Simulation summary

[DFT-HSE06] Li3AlF6 [R3]: calculated least direct gap = 10.86 eV, density = 2.87 g/cm³, energy above competing phases = 10 meV/atom
[r2SCAN+U] BeV₂O₂F₂ [I4₁md, no. 109]: energy of formation = -2.58 eV/atom
[DFT-r2SCAN] K₄Mn₇As₆ [P4̄m2, no. 115]: density = 4.12 g/cm³, energy above competing phases = 31 meV/atom, cohesive energy = 3.14 eV/atom
[r2SCAN+U+rVV10] Mn₇Br₁₃ [P3, no. 143]: net moment = 1.20 μB/atom
[DFT-r2SCAN] CoMnO₃(OH) [Pm, no. 6]: shear modulus = 146 GPa, Young's modulus = 357 GPa
[DFT-r2SCAN] CeNiPt₄ [P6̄m2, no. 187]: largest atomic moment = 0.86 μB, magnetisation = 0.00 T, size of the spin polarisation at Fermi level = 0.0 %
[DFT-r2SCAN] YCo₃NiCu [P6̄m2, no. 187]: density = 7.83 g/cm³, cohesive energy = 4.59 eV/atom, states at Fermi level = 0.798 per eV per atom
[DFT-r2SCAN] ZrMnFePt₅ [I4mm, no. 107]: density = 15.94 g/cm³, energy above competing phases = 47 meV/atom, cohesive energy = 6.04 eV/atom, states at Fermi level = 0.40 per eV per atom
[r2SCAN+rVV10] TiOI [Pmmn, no. 59]: energy of formation = -2.14 eV/atom
[derived from diffusion Monte Carlo on cohesion (with LDA's fixed nodes, against r2SCAN+rVV10)] AsSeI [P3m1]: lowering of the cohesive energy by diffusion Monte Carlo = 0.26 eV per atom
[DFT-r2SCAN] V₂O₅ [I4₁, no. 80]: density = 1.85 g/cm³, cohesive energy = 5.78 eV/atom; vs lab value: V2O5 (Pmmn): density 3.357 g/cm³; V2O5 (orthorhombic, Pmmn): cohesive energy 3802 kJ/mol (atomization energy at 0 K)
[DFT-r2SCAN] LiMn2SbO6 [R3]: largest atomic moment = 4.07 μB, magnetisation = 0.22 T, lead of parallel spins over the best other order = -54 meV per magnetic atom